We ran TASK on r2SCAN geometries on α-Ga2O3 (R-3c) with Ti on 6.25% of the Ga sites (2.6×10²¹ cm⁻³) (periodic array of neutral dopants, at the undoped r2SCAN lattice, site symmetry 1, no spin-orbit coupling) (remark: not checked against measurements; another form is close in energy, and other methods may prefer it) and found that its Ti character at the bottom of the conduction band is 0.7 % and its exchange splitting of the conduction band minimum (minority minus majority spin) is 0.031 eV.